Formula & Case & Functional & Remark & C_Q(⁷¹Ga) [MHz] \\
\hline
low-density amorphous structure of InGaZnO$_{4}$ at 5.53 grams per cubic centimetre & Ga atom (bonded to 4 O; 3.96 Å from the defect) at an O vacancy holding one H (charge -1; as H on metal; the missing O was bonded to 3 In and 1 Zn; nearest metals In at 1.7 Å, Zn at 2.0 Å, In at 2.5 Å, In at 2.7 Å and In at 2.8 Å) & HSE06 on r²SCAN geometries & such values missed their lab check; a learned potential made the glass; it may ionize in a larger cell; metals trap two of the electrons, and in HSE06 such forms are almost never as stable as charge +1; the sign means little, as η is near 1 & 19.2 \\